Boltzmann equation in r2SCAN+U run on strontium manganese oxide Sr7Mn4O15 in P21/c, temperature: 600 (remark: without scattering by spins) finished: directionally averaged κ_L at 600 K (BTE, r2SCAN+U) = 1.22 W m⁻¹ K⁻¹, minimum over directions of the lattice thermal conductivity κ_l at 600 K from Boltzmann transport using r2SCAN with a Hubbard U correction = 1.08 W m⁻¹ K⁻¹, lattice thermal conductivity anisotropy κ_max/κ_min at 600 K (r2SCAN+U, BTE) = 1.26